DFT results

We ran MACE-MPA-0 (machine-learned potential) on NiCuSi4 (#123) (under an applied pressure of 6 GPa) and found that its volume is 13.6 A^3/atom.

When MgPbF6 (#123) (under an applied pressure of 6 GPa) is calculated with GGA-PBE, the calculated bandgap energy is 0.00 eV.